Task: estimate the MACE-MPA-0 (machine-learned potential) result for orthorhombic CdIn2Se4 in No. 39.
Answer: energy per atom referenced to the I-42m atomic arrangement 7.670 meV atom⁻¹

Q: What does PBEsol give for orthorhombic Cu2ZnSnSe4 in No. 25 (remark: doubtful: it includes the strain energy of another functional's geometry)?
A: The energy per atom referenced to the I-42m atomic arrangement is 24.40 meV atom⁻¹.